Simulation summary

ωB97M-V//ωB97X-D3(BJ) predicts that gaseous Rh(NH2)(chd) (name: amido(1,3-cyclohexadiene)rhodium) has a Rh 4d share of the orbital emptied by vertical ionization of 72 %, a N 2p share of the orbital emptied by vertical ionization of 9 %, a C 2p share of the orbital emptied by vertical ionization of 8 %, a Rh 5s share of the orbital emptied by vertical ionization of 8 % and a root-mean-square radius of the orbital emptied by vertical ionization of 1.4 Å.